Simulation summary

Si_3≡C• defect near the interface of SiO2 on the polar faces of 4H-SiC, 0.8 Å into the 4H-SiC from interface 2, the C face, (000-1), of 4H-SiC against SiO2, total charge 0, reaction: C-H → bare C + H on a nearby anion by DFT (r2SCAN) (remark: one path at one site in one model; the products have a lower arrangement; the same calculation in HSE06 missed its lab check) → reverse barrier 0.17 eV, reaction energy (final less initial state) 2.46 eV
amorphous HfO2 with 6.7 OH per nm², reaction O-AlMe2* + H2O → O-AlMe(OH)* + CH4 (co-reactant's ligand exchange; following O-H* + AlMe3 → O-AlMe2* + CH4; the grafted Al is bonded to one O and one OH of the surface), 1.19 nm² cell by RPBE//r²SCAN+rVV10 (remark: r2SCAN+rVV10 missed its lab check on barriers; a higher saddle may lie on the way; one patch of a glass that a learned potential made; other bonds change too; the barrier may be largely the molecule's release from another site) → reverse barrier (largest rise from a minimum to a saddle) 1.37 eV
Si4O5N2 on Si(001), Si dangling bond (backed by three Si, a centre of the Pb family) near the interface, 0.9 Å into the Si from interface 1, total charge -1, reaction: Si-H → bare Si + H in a nearby bond by hybrid DFT (HSE06) (remark: one path at one site in one model; an end point may not be fully relaxed; more than one step, with one saddle converged; the path dips below its end; the products have a lower arrangement; this method missed its lab check) → reverse barrier 0.38 eV
2×1-reconstructed Si0.5Ge0.5(100) surface, one F per dimer atom, etch step F(g) → F (on the site's own Si), with the surface's Si-Si parted (the first reaction of F• near the Si-Ge dimer bond of (*GeF)(*Si)2SiF), Si site with starting neighbours F 1.59 Å, Si 2.35 Å, Si 2.36 Å, Ge 2.47 Å, cell area 1.22 nm² by HSE06-D3(BJ)//r²SCAN+rVV10 (remark: this method missed its lab check on barriers; a barrierless path may exist; a lower path may exist; another bond may react more easily; its electronic state is in doubt; one random arrangement of the alloy; semilocal DFT tends to lower or remove radicals' barriers; the etchant has already bound at the start; the saddle covers only part of the step; the saddle may be that of another motion) → reverse barrier 1.04 eV
H-passivated InN(0001), reaction H* + H* → H2(g) (recombinative desorption) at two neighbouring top atoms (In-H and In-H), 0.75 ML H coverage, 1.30 nm² surface cell by rev-vdW-DF2//r²SCAN+rVV10 (remark: r2SCAN+rVV10 missed its lab check on barriers; its electronic state is in doubt) → reverse barrier (from the adsorbed products) 0.63 eV
bare α-quartz SiO2(0001), closed by siloxane bridges, reaction Sn(NMe2)4 → Sn(NMe2)3* + NMe2* (dissociative adsorption), 1.44 nm² cell by r²SCAN+rVV10 (remark: this method missed its lab check on barriers; another bond may react more easily; may be largely strain) → reverse barrier 0.02 eV
Si(111) capped by a monolayer of Br, one on each topmost Si, etch step (*Si)3SiBr + Cl(g) → Si-Cl-Si, with the radical bridging the two atoms whose bond has parted (Cl• breaking the Si-Si back bond), 1.15 nm² supercell by RPBE//r²SCAN+rVV10 (remark: r2SCAN+rVV10 missed its lab check on barriers; a higher saddle may lie on the way; a lower path may exist; any barrier to the etchant's arrival is left out; semilocal DFT tends to lower or remove radicals' barriers; the saddle covers only a later part of the step; the saddle covers only part of the step) → reverse barrier (from an intermediate) 0.11 eV
bare Au(111), reaction MoO2Cl2 → MoO2Cl* + Cl* (dissociative adsorption), 1.16 nm² cell by r²SCAN+rVV10 (remark: this method missed its lab check on barriers; a higher saddle may lie on the way; the saddle covers only a later part of the step; the saddle covers only part of the step) → reverse barrier 0.08 eV
dangling bond on an As atom back-bonded to one As, one Ga and one In, near the interface between Al2O3 and In0.5Ga0.5As(001) terminated by As, 1.4 Å into the In0.5Ga0.5As from interface 2, the lower As-terminated (001) face of In0.5Ga0.5As against Al2O3, total charge 0, reaction: among the atoms of As-H + HF, a step that breaks As-H, As-H and Al-F and forms As-F and H-H by RPBE (remark: one path at one site in one model; a more direct path may be much lower; the end is hardly a minimum; the climb out of an intermediate well exceeds this barrier; more than one step, with one saddle converged; no saddle lies above both ends; not checked against measurements) → reverse barrier 0.00 eV
β-Si3N4(0001) with 6.0 NH2 and 6.0 NH per nm², etch step (*N)2(*NH)Ge(NH2) + HCl(g) → (*N)2(*NH)GeCl + NH3(g) (HCl replacing NH2; Ge in place of the reacting Si atom), 1.50 nm² cell by HSE06-D3(BJ)//r²SCAN+rVV10 with a ωB97M-V cluster correction (remark: r2SCAN+rVV10 missed its lab check on barriers; a higher saddle may lie on the way; the saddle covers only a later part of the step; the saddle covers only part of the step) → reverse barrier (from the adsorbed products) 1.25 eV
H-Ge(111) surface with each top Ge atom singly terminated, etch step (*Ge)Ge(OH)3 + H2O(g) + NH3(g) → *GeH + Ge(OH)4(g) + NH3(g) (H2O breaking the last Ge-Ge back bond, with NH3 as the proton's relay; once the site has reacted with 2 H2O), cell area 1.25 nm² by r²SCAN+rVV10 (remark: this method missed its lab check on barriers; may include the relief of strain in an etched pit) → reverse barrier (from the adsorbed products) 0.68 eV
bare Pt(111), reaction MoOCl4 → MoOCl3* + Cl* (dissociative adsorption), 1.07 nm² cell by RPBE//r²SCAN+rVV10 (remark: r2SCAN+rVV10 missed its lab check on barriers; a barrierless path may exist; a higher saddle may lie on the way; its electronic state is in doubt; the path was followed in a higher electronic state; the saddle covers only a later part of the step; the saddle covers only part of the step) → reverse barrier 0.17 eV